First-principles data

According to PBEsol ΔSCF on r2SCAN+rVV10 geometries, a surface Hf atom (bonded to 5 O and H; 0.9 Å below the adsorbate-free surface's top heavy atom) beside intact adsorbed GeH4 on bare monoclinic HfO2(001) (coverage 0.95 per nm²) (remark: its lab check passed, but had no case like this; the surface is metastable, as it has a lower form; at best metastable, as a reacted form is lower; less sure for a transition metal in a compound) has a XPS chemical shift of Hf 4f7/2 from the substrate component of 0.01 eV.